{"compound": "Fe5Si (1 1 0) surface", "space_group": "P4/mmm", "system": "7.9 Å film", "method": "PBEsol+DMFT", "computed bandgap [eV]": 0.00}
{"compound": "Ag4CaSrGe2S8", "space_group": "P222", "method": "GW (G₀W₀@HSE06)", "computed bandgap [eV]": 1.53}
{"compound": "CrAgSrTe3", "space_group": "P2_1/m", "method": "BEEF-vdW", "computed bandgap [eV]": 0.00}
{"compound": "CaPtAl2", "space_group": "R3m", "system": "(11-20) surface, 6.5 Å film", "method": "DFT-r2SCAN", "computed bandgap [eV]": 0.00}
{"compound": "RhTa", "system": "(001) surface slab, about 11 Å thick ({0001} on the underlying hexagonal axes), with Co for the outermost Rh", "method": "DFT-PBEsol", "computed bandgap [eV]": 0.00}
{"compound": "Zn2CuMgSe4", "space_group": "I-42m", "method": "DFT-PBEsol", "computed bandgap [eV]": 0.00}
{"compound": "In2Zn5Te8", "space_group": "I-4m2", "method": "r2SCAN0", "computed bandgap [eV]": 2.37}
{"compound": "Cu4MgP2", "system": "(001) surface slab, about 9 Å thick (on the ordered crystal's own axes), with Ca for the outermost Mg", "method": "DFT-HSE06", "computed bandgap [eV]": 0.00}
{"compound": "InGa2ScO6", "space_group": "C2/c", "method": "B1WC", "computed bandgap [eV]": 3.84}
{"compound": "SrYAgSSe2", "space_group": "Cmcm", "method": "r2SCAN+rVV10", "computed bandgap [eV]": 1.77}
{"compound": "Mg2BaTeS2", "space_group": "Immm", "method": "RS-DDH", "computed bandgap [eV]": 2.30}
{"compound": "Ag2SiS3 (1 0 0) surface", "space_group": "Cmc2_1", "system": "17.1 Å film", "method": "DFT-PBEsol", "computed bandgap [eV]": 1.48}
{"compound": "Y4ScS4", "space_group": "I4/m", "system": "(110) surface, 11.9 Å film", "method": "HISS", "computed bandgap [eV]": 0.00}
{"compound": "triiron boride (0 1 0) surface", "space_group": "Pnma", "system": "16.3 Å film", "method": "HSE12s", "computed bandgap [eV]": 0.00}
{"compound": "CuRh3 (11-20) surface", "space_group": "P-6m2", "system": "4.0 Å film", "method": "DFT-PBEsol", "computed bandgap [eV]": 0.00}
{"compound": "ZnBaP", "space_group": "C2/m", "method": "r2SCAN+SOC", "computed bandgap [eV]": 0.00}